DFT results

Compound, System, Functional, Remark, Result
clean (-111) surface of monoclinic HfO2, "ordered monolayer of the carboxylic acid C12H24O2 (R-COOH → RCOO* + H*, R = undecyl, H* on a surface anion), packing density 2.29 molecules/nm², 1 per supercell", BEEF-vdW on rev-vdW-DF2 geometries, not checked against measurements, monolayer formation energy per molecule from the uncoated substrate and the vapor (negative values favorable) -2.78 eV
clean α-Al2O3(0001) surface, "ordered monolayer of the alcohol C10H5F17O (R-OH → RO* + H*, R = 1H,1H,2H,2H-perfluorodecyl, H* on a surface anion), packing density 2.56 molecules/nm², 1 per supercell", rev-vdW-DF2, not checked against measurements, monolayer formation energy per molecule from the uncoated substrate and the vapor (negative values favorable) -2.51 eV; reaction energy per unit area relative to the uncoated surface and gas-phase molecules (negative = favorable) -6.4 eV/nm²
clean copper (111) surface, "ordered monolayer of the sulfonic acid C18H38O3S (R-SO3H → RSO3* + ½ H2, R = octadecyl), packing density 3.64 molecules/nm², 1 per supercell", rev-vdW-DF2, not checked against measurements, monolayer formation energy per molecule from the uncoated substrate and the vapor (negative values favorable) -2.33 eV; reaction energy per unit area relative to the uncoated surface and gas-phase molecules (negative = favorable) -8.5 eV/nm²; bare-substrate work function 5.07 eV
clean (001) surface of monoclinic WO3, "ordered monolayer of the amine C18H39N (R-NH2 → RNH2*, R = octadecyl), packing density 1.84 molecules/nm², 1 per supercell", optB88-vdW on rev-vdW-DF2 geometries, not checked against measurements, monolayer formation energy per molecule from the uncoated substrate and the vapor (negative values favorable) -3.50 eV